Density: theory against experiment

### LiBeAs (P4/nmm)
| source | value | notes |
|---|---|---|
| rev-vdW-DF2 | 3.51 g/cm³ | calculated |
| r2SCAN+rVV10 | 3.52 g/cm³ | calculated |
| PBEsol | 3.55 g/cm³ | calculated |
| LDA | 3.651 g/cm³ | calculated |
| HSE06 | 3.52 g/cm³ | calculated |
| PBE | 3.466 g/cm³ | calculated |
| r2SCANh | 3.49 g/cm³ | calculated |
| r2SCAN | 3.49 g/cm³ | calculated |
| expt. | 3.41 g/cm³ | ZrSiS type, single crystal |

### monoclinic As2O3
| source | value | notes |
|---|---|---|
| r2SCAN | 3.83 g/cm³ | calculated |
| expt. | 4020 kg/m³, or 4.02 g/cm³ | monoclinic (claudetite II) |

### Na2Cr2O7 (P-1)
| source | value | notes |
|---|---|---|
| r2SCAN | 2.78 g/cm³ | calculated |
| expt. | 2.52 g/cm³ | 286 K |

### AuF3 (P6122)
| source | value | notes |
|---|---|---|
| r2SCAN+rVV10 | 7.11 g/cm³ | calculated |
| expt. | 6.75 g/cm³ | hexagonal, 298 K |
| expt. | 6.7 g/cm³ | 293 K, pycnometry |